Simulation summary

BaBeO2 in Cmce | HSE06 | calculated least direct gap 5.66 eV | calculated band gap with spin-orbit coupling 5.53 eV
WSi₂P₄ in P6₃/mmc | HSE06 | calculated least direct gap 1.08 eV | calculated band gap with spin-orbit coupling 0.76 eV
CaSi2S5 in C2/m | HSE06 | calculated least direct gap 2.68 eV
La2Zr2O5SeS in Cmcm | HSE06 | calculated least direct gap 2.94 eV | calculated band gap with spin-orbit coupling 2.85 eV
ilmenite-type magnesium metastannate | HSE06 | calculated least direct gap 4.73 eV
lead(II) zirconate (PbZrO₃) in R3̄ | r²SCAN | calculated least direct gap 4.07 eV
Ruddlesden-Popper Sr2ZrO4 in I4/mmm | r²SCAN0 | calculated least direct gap 6.16 eV | density 5.14 g/cm³ | energy above competing phases 34 meV/atom
BiCu₂SbS₄ in Pmn2₁ | HSE06 | calculated least direct gap 1.67 eV
cubic trihafnium tetranitride | HSE06 | calculated least direct gap 1.95 eV | density 13.08 g/cm³ | energy above competing phases 84 meV/atom [experiment: band gap 1.8 eV (cubic Th3P4 type, nearly direct; spectroscopy combined with theory, soft X-ray spectroscopy), density 13.06 g/cm³ (cubic (c-Hf3N4))]
Cu₂ZnHfS₄ in I4̄2m | HSE06 | calculated least direct gap 2.39 eV | density 5.12 g/cm³ | energy above competing phases 80 meV/atom
BiNb₃O₁₀ in P1̄ | HSE06 | calculated least direct gap 2.84 eV
γ-copper divanadate | r²SCAN+U+rVV10 | calculated least direct gap 2.17 eV
CuSnI₃ in R3̄ | HSE06+D3 | calculated least direct gap 2.93 eV | calculated band gap with spin-orbit coupling 2.48 eV | density 5.47 g/cm³ | energy above competing phases 48 meV/atom
LuAsO4 in I41/a | HSE06 | calculated least direct gap 5.82 eV
KAlHfSiN4 in P21/m | HSE06 | calculated least direct gap 2.71 eV
Cs₈Li₅Cu₃Te₈ in P4̄m2 | HSE06+D3 | calculated least direct gap 2.20 eV | calculated band gap with spin-orbit coupling 1.85 eV | density 5.20 g/cm³ | energy above competing phases 21 meV/atom
NaW₂O₄F₅ in P1 | r²SCAN+rVV10 | calculated least direct gap 3.29 eV | calculated band gap with spin-orbit coupling 3.26 eV
LaAg₃Sb₂S₆ in R3 | HSE06 | calculated least direct gap 2.37 eV
NaBaB₃O₆ in C222₁ | HSE06 | calculated least direct gap 6.38 eV
LaNdGa₂O₆ in P2₁/m | HSE06 (remark: 4f levels left out) | calculated least direct gap 5.60 eV
NdAgO₂ in R3̄m | HSE06 (remark: 4f levels left out) | calculated least direct gap 4.22 eV
Hg₂CdTeSe₂ in Cmc2₁ | HSE06 | calculated least direct gap 0.45 eV
Hg₅Cd₅Te₂S₈ in I4̄ | HSE06 | calculated least direct gap 0.97 eV
ordered AlSb₀.₅As₀.₅ in Pmm2 | r²SCAN+rVV10 | calculated least direct gap 0.75 eV